crystal, space group, system, observed, theory, remark, result
CaZnOS (calcium zinc oxysulfide), P63mc, "under uniaxial strain of +1.5% in the [11-20] direction, other dimensions fixed", -, SCAN+rVV10, -, "energy difference ΔE with respect to the unstrained lattice 1.653 meV/atom; uniaxial stress (+ tensile, − compressive) 2.017 GPa"
PtNi5, P-6m2, biaxially strained by -0.75% in the (0001) plane, -, DFT (LDA), -, DOS within ~0.2 eV of E_F 1.986 states/eV per atom; degree of spin polarisation around E_F -79.52 %; maximum local spin moment 0.633 μB; energy difference ΔE with respect to the unstrained lattice 1.773 meV/atom; direction-averaged in-plane stress σ_ip (positive for tension) -3.225 GPa
VNi5, C2/m, -, -, DFT-PBEsol, -, atomic volume 10.6 Å3/atom
TiNbNi8Ga2, P-1, -, -, BEEF-vdW, "doubtful: the average over energy may be far from the value at the Fermi level itself, and can even change the other way", DOS within ~0.4 eV of E_F 0.733 states/eV per atom
Sr2Cu2HgO2Se2, I4/mmm, -, -, DFT (r2SCAN), -, DOS within ~0.2 eV of E_F 0.049 states/eV per atom
LaRhH6, R-3m, -, -, SG4, -, hole conductivity effective mass (directional harmonic mean) 0.384 m₀; shear modulus (VRH average) 49.69 GPa; E_VRH 121.3 GPa; elastic tensor component C11 156.8 GPa; elastic tensor component C12 40.16 GPa
Mg4ZnCdO6, C2/m, -, -, hybrid DFT (HSE06), -, theoretical VBM–CBM gap 4.18 eV
ScPb, Cmcm, -, -, PET-MAD-S 1.6 (machine-learned potential), without LO-TO splitting, top zone-centre optical mode 202 cm⁻¹
Zr6Sn2O, P-3m1, -, -, DFT (LDA), doubtful: it includes the strain energy of another functional's geometry, enthalpy of formation -1.05 eV/atom
ordered K0.5Rb0.5AgO2, Amm2, at 5 gigapascals, -, DFT (r2SCAN), -, unit-cell parameter a 5.912 angstrom; b-axis lattice constant 3.560 angstrom; c-axis length 12.49 angstrom; mass density 5.105 g/cm^3; nearest-neighbor distance averaged over all atoms 2.147 angstrom; minimum first-shell distance around O 1.980 angstrom
ordered Sc0.25Ga0.25Al0.5N, Cmmm, at 8 gigapascals, -, PET-OMat-S (machine-learned potential), -, average κ_L at 300 K 15.32 W/m·K; orientation-averaged phonon thermal conductivity at 300 K for isotopically pure material 15.42 W/m·K
SrSnN2, I-42d, -, -, rev-vdW-DF2, -, m_e* 0.23 m₀
rhombohedral perovskite potassium metaniobate, -, biaxially strained by -1% in the (11-20) plane, "unstrained KNbO3 (Amm2): electronic permittivity = 4.69, refractive index = 2.3", r2SCAN+D3(BJ), -, lowest ω_opt(Γ) (< 0 if imaginary) 149.3 cm⁻¹; direction-averaged optical dielectric constant 5.058; static refractive index n(0) averaged over directions 2.249
Co3Ag2Ru3, P3m1, in the unit cell of Co3Ag2Cu3, -, r2SCAN+rVV10, -, magnetization M 0.80 Bohr magnetons per atom
Pt3Cd, Pm-3m, -, -, DFT (LDA), -, DOS within ~0.2 eV of E_F 0.873 states/eV per atom; ⟨v_F⟩ 4.511 10⁵ m/s
Mg3ZnTe4, P-43m, -, -, PBEsol+D3(BJ), doubtful: it includes the strain energy of another functional's geometry, enthalpy of formation -0.61 eV/atom
SrCuZn2Sn, Imm2, in the unit cell of SrAuZn2Sn, -, DFT (r2SCAN), -, room-temperature resistivity 26.4 uOhm cm
K2AuSb, Cmcm, -, -, PET-OMAD-S (machine-learned potential), -, shear modulus (VRH average) 8.03 GPa; E_VRH 20.86 GPa; ν_H 0.299; longitudinal sound velocity v_l (polycrystalline) 2.355 km s⁻¹; transverse sound velocity v_t of the polycrystalline aggregate 1.261 km s⁻¹; Debye temperature derived from elastic moduli 131.2 K
Ti2Co3Al, P4/mmm, -, -, PBEsol+SOC, -, DOS within ~0.2 eV of E_F 0.772 states/eV per atom; maximum local spin moment 0.875 μB; largest magnitude of the atomic orbital moment μ_L 0.028 μB
MgLa2SnO6, R-3, uniaxial strain ε = +0.8% along [0001], -, DFT-PBEsol, -, lowest ω_opt(Γ) (< 0 if imaginary) -57.57 cm⁻¹; direction-averaged optical dielectric constant 4.675; static refractive index n(0) averaged over directions 2.162; birefringence n_∥ − n_⊥ relative to the optic axis -0.081
Hf3C2N, P-3m1, shear strain of +1.8% between the [0001] and [1-100] directions, -, MS-B86bl, -, theoretical VBM–CBM gap 0.00 eV
BaMg3C4N8, R-3m, -, -, PET-OMAD-S (machine-learned potential), -, atomic volume 12.8 Å3/atom
Ba2RuZnO6, Fm-3m, uniaxial strain ε = +1% along [111], -, hybrid DFT (HSE06), not the ground state, magnetization M 0.20 Bohr magnetons per atom
LaY2LuO6, P3m1, biaxially strained by -1.5% in the (0001) plane, -, vdW-DF2, doubtful: the cell isn't fully relaxed, theoretical smallest direct gap 4.058 eV